Calculated properties

- theta-Al2O3 (C2/m), Zn substituting for Al (4-fold site), 1 in 16: PBE cell spin magnetic moment 1 Bohr magnetons, maximum local spin moment 0.144 Bohr magnetons